{"formula": "amorphous C₉₆H₅₄ (a-C:H, [H] = 36 at.%)", "case": "reaction C=C + HF → C(F)-CH of one molecule with one C=C bond, at one 1.37 Å bond picked for a low product, with the attacked C bonded to 1 H and 2 C, and the double bond's other C to 3 C at angles of 108° and 127° to the bond", "xc": "r2SCAN+rVV10", "remark": "this method missed its lab check on reaction energies; the glass is a bond-switching model", "E(product) − E(empty glass) − E(free molecule) [eV]": -1.34}
{"formula": "amorphous In-Zn oxide (In:Zn = 1:3)", "case": "Zn atom (bonded to 3 O; to 4 O without the defect; 2.63 Å from the defect) at an O vacancy (charge +2; the missing O was bonded to 4 Zn; nearest metals Zn at 2.4 Å, Zn at 2.5 Å, Zn at 2.6 Å, Zn at 2.6 Å and Zn at 3.3 Å)", "xc": "LAK on r2SCAN geometries", "remark": "such values missed their lab check; a learned potential made the glass; includes a lasting rearrangement of the glass", "C_Q (e²qQ/h) of ⁶⁷Zn [MHz]": 51.6}
{"formula": "CH on P's site in free-standing monolayer phosphorene", "xc": "r2SCAN+rVV10", "favoured charge state q for E_F in the middle of the gap [e]": 0.00}
{"formula": "Ga1 In1 O4 Zn1", "sg": "No. 10", "case": "N dopant on an O site, with its cations ordered, in its lowest form at each charge", "xc": "hybrid DFT (HSE06)", "remark": "not checked against measurements", "relaxation volume at charge -1, Fermi level at the top of the valence band [Å³]": 1.3, "relaxation volume for q = -1, E_F at the CBM [Å³]": -2.4, "formation energy shift per percent of tensile biaxial (001) strain, q = -1, at E_F = E_V [meV/%]": -66, "strain derivative of the defect formation energy under uniaxial tension along [100], charge state -1, Fermi level at the VBM [meV/%]": -18}
{"formula": "amorphous Si₃N₄ with surface densities of 4.3 NH₂ and 4.3 NH per nm²", "case": "trichloro(cyclopentadienyl)hafnium adsorbed on a full inhibitor layer of acetylacetone (enol) (bound by Hacac + NH2* → C5H7O2* + NH3; 3.4 per nm²), 1.16 nm² cell, gas at 10 Pa", "xc": "transition-state theory on HSE06-D3(BJ)//r2SCAN+rVV10", "remark": "not checked against measurements; one patch of a glass that a learned potential made; the slab has a lower form; with estimated vibrations", "log10 of the fractional coverage of physisorbed or chemisorbed intact molecules in equilibrium with the gas at 250 °C, not counting reactions": -5.6}
{"formula": "WOCl4 adsorbed on Si(100)-(2×1), with one OH and one H on each dimer, and every OH on the same side of the row", "case": "coverage 0.85 per nm², intact", "xc": "r2SCAN+rVV10", "remark": "the gap nearly closes, so it's sensitive to the cell and method", "E_def(surface) [eV]": 0.23, "distortion energy of the adsorbate, E_dist,ads [eV]": 0.23, "interaction energy (E_int) of the distorted fragments, adsorbate and surface [eV]": -1.69, "E_ads,nl (nonlocal dispersion part of the adsorption energy) [eV]": -0.46, "zero-point energy change upon adsorption (ΔZPE) [eV]": 0.02, "highest harmonic wavenumber of the adsorbate [cm⁻¹]": 1045}
{"formula": "amorphous In-Ga-Zn-O (In:Ga:Zn = 2:2:1)", "case": "O atom (bonded to 2 In and 1 Ga at 1.85 to 2.11 Å), defect-free, quenched sample 4", "xc": "r2SCAN with semicore states", "remark": "such values missed their lab check; a learned potential made the glass", "¹⁷O QCC (C_Q) [MHz]": 4.55}
{"formula": "clean Si(001)-2×1 with a single P atom at the nearest non-bonded equivalent surface site", "case": "reaction AsH3(g) → AsH2* + H* (dissociative adsorption) at the two atoms of one dimer (bare Si and bare Si), 2.36 nm² cell", "xc": "transition-state theory on rev-vdW-DF2//r2SCAN+rVV10", "remark": "r2SCAN+rVV10 missed its lab check on barriers; the adsorbed state is at another site", "log10 k (s⁻¹) for barrier crossing from the adsorbed state, 400 °C": 8.5, "log10 k (s⁻¹) for barrier crossing from the adsorbed state, 600 °C": 9.5, "log10 k (s⁻¹) for barrier crossing from the adsorbed state, 800 °C": 10.1, "log10 k (s⁻¹) for barrier crossing from the adsorbed state, 1000 °C": 10.5}
{"formula": "SiO₂(101) surface (α-cristobalite) bearing 4.9 OH/nm² as single silanols", "case": "reaction O-Mo(NtBu)2(NMe2)* + NH3 → O-Mo(NtBu)2(NH2)* + HNMe2 (co-reactant's ligand exchange; following O-H* + Mo(NtBu)2(NMe2)2 → O-Mo(NtBu)2(NMe2)* + HNMe2; the grafted Mo is bonded to one O of the surface), 1.63 nm² cell", "xc": "rev-vdW-DF2//r2SCAN+rVV10", "remark": "r2SCAN+rVV10 missed its lab check on barriers; a higher saddle may lie on the way; a lower path may exist", "E_a from the adsorbed state [eV]": 1.16, "transition-state energy relative to the separated reactants [eV]": 0.51, "reverse activation energy from the adsorbed products [eV]": 0.67}
{"formula": "gaseous CF3CF=CHF", "case": "name: (Z)-1,2,3,3,3-pentafluoropropene", "xc": "r2SCAN-D4//ωB97X-D3(BJ)", "remark": "this method's mean absolute error is over its lab check's limit", "vertical IE [eV]": 10.73}
{"formula": "elementary step NH₂NH* → NH₂* + NH* on TiN(100) with mixed N/Ti termination", "xc": "RPBE//rev-vdW-DF2", "remark": "not checked against measurements", "energy change of the surface reaction, each species adsorbed on its own [eV]": -0.97}
{"formula": "gas-phase reaction P(NiPr2)3 → PH(NiPr2)2 + iPrN=CMe2", "xc": "r2SCAN-D4//PBE0-D3(BJ)", "remark": "not checked against measurements", "ΔrH(298 K) [kJ/mol]": 48.2}
{"formula": "amorphous In-Zn oxide (In:Zn = 1:1)", "case": "Zn atom (neighbours O at 1.97, 1.99, 2.04 and 2.11 Å; nearest metal In at 3.13 Å; 3.66 Å from the defect) at an O vacancy (charge +2; the missing O was bonded to 3 In; nearest metals In at 1.9 Å, In at 2.1 Å, In at 2.6 Å, Zn at 2.9 Å and Zn at 3.3 Å)", "xc": "HSE06 ΔSCF on r2SCAN geometries", "remark": "not checked against measurements; a learned potential made the glass; without the cell's charged background, about 0.2 eV higher per unit of positive charge", "Zn 2p binding energy relative to the average for zinc in the defect-free film [eV]": 0.64}
{"formula": "Hf1 N1", "sg": "No. 225", "case": "W dopant on a Hf site, rich limits set by the pure elements or spontaneous vacancies, ignoring other compounds", "xc": "RPBE on r2SCAN geometries", "remark": "not checked against measurements", "dissolution energy of W from bulk W (Hf-rich) [eV]": 3.10, "dissolution energy of W from bulk W (N-rich) [eV]": 2.33}
{"formula": "AlOF (amorphous)", "case": "reaction Al(NMe2)* + F* + HNMe2(g) → Al(NMe2)2* + HF(g) at a top Al atom (originally bonded to 4 F and 2 O), in a rebuilt form of the surface, 1.39 nm² cell", "xc": "RPBE//r2SCAN+rVV10", "remark": "not checked against measurements; one site of one small amorphous model", "reaction energy of ligand uptake [eV]": 1.32}
{"formula": "gas-phase EI fragmentation pathway ReO₂Cl₃ + e⁻ → ReO₂Cl₂ + Cl⁺ + 2e⁻", "xc": "ωB97M-V//ωB97X-D3(BJ)", "remark": "not checked against measurements", "thermodynamic energy threshold E_thr at 0 K [eV]": 14.78}
{"formula": "the gas-phase dissociative ionization e⁻ + Sn(allyl)2 → Sn(allyl)⁺ + allyl + 2 e⁻", "xc": "r2SCAN-D4//ωB97X-D3(BJ)", "remark": "not checked against measurements", "thermodynamic energy threshold E_thr at 0 K [eV]": 8.05}
{"formula": "CHCHCHCHCH* → CHCHCHCCH* + H* on Co/Si-terminated CoSi(100)", "xc": "optB88-vdW//rev-vdW-DF2", "remark": "the same calculation in rev-vdW-DF2 missed its lab check", "activation barrier relative to the adsorbed reactant [eV]": 0.91}
{"formula": "reaction Co(EtCp)2* → Co(cyclo[C(CHCH3)CHCHCHCH])(EtCp)* + H* on Co(0001)", "xc": "rev-vdW-DF2", "transition-state C–H bond length for the bond being broken [Å]": 1.48, "magnitude of the imaginary vibrational wavenumber at the saddle point, slab kept rigid [cm⁻¹]": 808, "Q_ads^TS (Bader, net) [e]": -0.14, "E_ZPE(TS) − E_ZPE(IS) [eV]": -0.16}
{"formula": "monoclinic ZrO2", "sg": "P21/c", "case": "Au on Zr's site, in its lowest form at each charge", "xc": "hybrid DFT (HSE06)", "remark": "the supercell may bias an open shell's anisotropy; not checked against measurements", "formation energy shift per percent of tensile biaxial (001) strain, q = +2, at E_F = E_V [meV/%]": 108, "strain derivative of the defect formation energy under uniaxial tension along [100], charge state +2, Fermi level at the VBM [meV/%]": 62}
{"formula": "Al,Ti-codoped m-HfO₂ (P21/c), 12.5% Al and 6.25% Ti per cation site, compensating V_O on 3.12% of O sites", "case": "stress-free, one quasi-random Hf26Al4Ti2O62 cell", "xc": "DFT (LDA)", "remark": "not checked against measurements; the polar phase is strongly distorted", "energy referenced to the polar Pca21 structure [meV per formula unit]": -64.4}
{"formula": "breakup of the free negative ion ReOF₃⁻ into ReOF₂⁻ and F fragments", "xc": "ωB97M-V//ωB97X-D3(BJ)", "remark": "not checked against measurements; a ground state's spin is unsure", "dissociation energy D_0 [eV]": 5.39}
{"formula": "Si-terminated MnP-type NiSi(001) with one adsorbed O atom per cell", "case": "cut with its top layer 0.59 Å above the next (Ni) layer, 103 Å² surface cell", "xc": "PBEsol + Boltzmann transport", "remark": "the same calculation in r2SCAN missed its lab check on pure metals; the bare face reconstructs in this cell; includes a change of the whole surface's reconstruction", "fraction of drift momentum lost in surface scattering, 1 - p (0 if specular)": 0.716, "dρ/d(1/t) per surface in the thick-film limit, averaged over transport directions [μΩ cm nm]": 12.42, "(ρ_film − ρ_0)·t/2 for a thick film with two identical surfaces, j ∥ [010] [μΩ cm nm]": 17.27, "(ρ_film − ρ_0)·t/2 for a thick film with two identical surfaces, j ∥ [100] [μΩ cm nm]": 7.54, "diffuse electron scattering cross section per defect [Å²]": 30.3, "added resistivity × thickness versus the clean surface, scaled to one defect per nm² [μΩ cm nm]": 5.26}
{"formula": "Au/2H-WS₂ (adatom on a free-standing monolayer, ε_xx = ε_yy = +4%)", "xc": "hybrid DFT (HSE06)", "remark": "not checked against measurements", "zero-charge defect formation energy, bulk fcc gold reservoir [eV]": 2.51}
{"formula": "polar orthorhombic (Pca21) Hf₀.₅Zr₀.₅O₂ with La on 6.25% of the cation sites and compensating vacancies on 1.56% of the O sites", "case": "(001) film at -2% biaxial strain, one quasi-random Hf15Zr15La2O63 cell, uniform polarization reversal through the tetragonal structure", "xc": "HSE06 on r2SCAN+rVV10 geometries", "remark": "the tetragonal structure is distorted", "theoretical band gap (at the transition state) [eV]": 5.50}
{"formula": "MgO", "sg": "Fm-3m", "case": "F on O's site next to interstitial H, in its lowest form at each charge", "xc": "hybrid DFT (HSE06)", "remark": "the pair may not be bound; not checked against measurements", "lowest of the three principal elastic dipole components, charge +2, Fermi level pinned to the VBM (positive = lattice dilation) [eV]": 5.1, "second-largest principal value of the elastic dipole tensor P_ij at q = +2 with the Fermi level at the valence band edge (positive sign for expansion) [eV]": 10.4, "elastic dipole tensor, max. principal value (q = +2, E_F at VBM, > 0 for expansion) [eV]": 10.6}
{"formula": "gaseous Zn(NiPr2)", "case": "name: (diisopropylamido)zinc", "xc": "ωB97M-V//ωB97X-D3(BJ)", "remark": "not checked against measurements; a ground state's spin is unsure; the ion is at best metastable", "adiabatic ionisation energy [eV]": 6.97}
{"formula": "Al₃O₃N in the amorphous state", "case": "reaction Al-N + H2O → Al-OH + H-N of one molecule with one Al-N bond, at one 1.78 Å bond picked as typical, with the attacked Al bonded to 2 O and 2 N, and the leaving N to 4 Al at angles of 94°, 110° and 116° to the bond", "xc": "rev-vdW-DF2 on r2SCAN+rVV10 geometries", "remark": "barely checked against measurements; a learned potential made the glass; other bonds change too; probably about 0.2 eV too low, to judge by coupled cluster on molecules; the search is unsure in glasses with a metal; the attacked bond doesn't fully break; a higher saddle may lie on the way", "energy of the transition state with respect to the separated reactants (free molecule and glass) [eV]": 1.83, "barrier height from the molecule's lowest-energy configuration adjacent to the bond [eV]": 1.34}
{"formula": "the gas-phase dissociative ionization e⁻ + YCl2(SH) → YCl(SH) + Cl⁺ + 2 e⁻", "xc": "PBE0-D3(BJ)//ωB97X-D3(BJ)", "remark": "not checked against measurements", "thermodynamic energy threshold E_thr at 0 K [eV]": 18.27}
{"formula": "gas-phase reaction AlH(CH3)I → Al(CH3)I + H", "xc": "PBE0-D3(BJ)", "remark": "not checked against measurements", "heat of reaction, ΔH, at 298 K [kJ/mol]": 324.6, "Δ_rS(298 K, 1 bar) [J/(mol K)]": 105}
{"formula": "aqueous Si-O scission with HF as the etching species (Si(OH)₂F-OSiH₃ cluster for SiO₂)", "case": "no further explicit waters, etchant at 1 mol/L, associative path", "xc": "DLPNO-CCSD(T)/CBS//B3LYP-D4 plus ωB97M-V/SMD solvation", "remark": "this method missed its lab check; in ωB97M-V/SMD it lies below a neighboring minimum, so is no barrier from that side; the vibrations don't confirm a saddle", "G_rel of the 3rd TS (Si-O bond-breaking step, T = 25 °C, zero at isolated reactants) [kJ/mol]": 26.5}
{"formula": "adlayer of Cp on Si-terminated NiSi₂(111)", "case": "1.54 nm² cell", "xc": "optB88-vdW//rev-vdW-DF2", "remark": "not checked against measurements; at best metastable in rev-vdW-DF2; a forced packing, past saturation", "E_form per adsorbate (mean, 6.5 nm⁻², reference states CH₄(g), H₂(g)) [eV]": 6.47}